DFT results

ωB97X run on Cu₃AgCd₂Ge₂Te₈ in C2, #5 (remark: doubtful: it includes the strain energy of another functional's geometry) finished: energy of mixing ΔE_mix (reference states: Cu₂CdGeTe₄ and Ag₂CdGeTe₄, both in space group I4̄2m) = 3.362 meV atom⁻¹